Task: estimate the HSE result for oxygen vacancy with 2 incorporated fluorine atoms near the interface of amorphous HfO2 on amorphous In3GaZn2O8 (6.4 Å into the amorphous In3GaZn2O8 from interface 1) (remark: one site in one model; not checked against measurements).
Answer: total energy gain from adding 2 free F atoms, charge state 0 throughout 8.37 eV

Task: estimate the HISS result for oxygen vacancy with 2 incorporated fluorine atoms near the interface of amorphous SiO2 on amorphous InGaZnO4 (0.8 Å into the amorphous InGaZnO4 from interface 1) (remark: one site in one model; a lower structure may be missing; includes a wider rearrangement of the stack; not checked against measurements).
Answer: total energy gain from adding 2 free F atoms, charge state +2 throughout 6.40 eV and total energy gain from adding 2 free F atoms, with the Fermi level at the top of the valence band of amorphous InGaZnO4 6.40 eV

Task: estimate the HSE result for oxygen vacancy with 2 incorporated fluorine atoms near the interface of amorphous HfO2 on amorphous InGaZn4O7 (1.8 Å into the amorphous InGaZn4O7 from interface 1) (remark: one site in one model; a lower structure may be missing; not checked against measurements).
Answer: total energy gain from adding 2 free F atoms, with the Fermi level at the top of the valence band of amorphous InGaZn4O7 2.85 eV, binding energy against dissociation into 2 free F atoms (positive = bound), at E_F = E_V + E_g/2 of amorphous InGaZn4O7 5.32 eV and E_b relative to 2 free F atoms (positive if bound), E_F at the CBM of a-InGaZn4O7 7.79 eV

Q: What does HSE give for oxygen vacancy with 2 incorporated fluorine atoms near the interface of amorphous Al2O3 on amorphous InGaZnO4 (2.5 Å into the amorphous InGaZnO4 from interface 2) (remark: one site in one model; a nearby site is lower; a lower state of another sort isn't counted; a lower structure may be missing; not checked against measurements)?
A: The total energy gain from adding 2 free F atoms, with the Fermi level at the top of the valence band of amorphous InGaZnO4 is 4.17 eV and the binding energy against dissociation into 2 free F atoms (positive = bound), at E_F = E_V + E_g/2 of amorphous InGaZnO4 is 6.79 eV.